Calculated properties

Calculations on the gas-phase dissociative electron attachment e⁻ + SiMe3(iPr) → SiMe3⁻ + iPr with CCSD(T)//ωB97X-D3(BJ) (remark: not checked against measurements) yield a thermodynamic threshold energy at 0 K of 2.74 eV. With B2GP-PLYP-D3(BJ)//ωB97X-D3(BJ), we obtain for the gas-phase ion-pair formation e⁻ + V(OiPr) → V⁺ + OiPr⁻ + e⁻ (remark: not checked against measurements) a thermodynamic threshold energy at 0 K of 8.73 eV. Calculations on the gas-phase ion-pair formation e⁻ + SOBr → SBr⁺ + O⁻ + e⁻ with B2GP-PLYP-D3(BJ)//ωB97X-D3(BJ) (remark: not checked against measurements) yield a thermodynamic threshold energy at 0 K of 12.50 eV. Calculations on the gas-phase dissociative ionization e⁻ + AlMeI → AlI + CH3⁺ + 2 e⁻ with ωB97M-V//ωB97X-D3(BJ) (remark: not checked against measurements) yield a thermodynamic threshold energy at 0 K of 11.14 eV.